DFT results

compound & symmetry & theory & remark & result \\
\hline
KRb5Ag2Br4 & C2/m & HSE06 & doubtful & hole effective mass (harmonic mean over directions) 1.400 mₑ \\
Ba$_{2}$GeS$_{3}$ & C2/c & rSCAN & - & calculated band gap E$_{g}$ 2.4 eV \\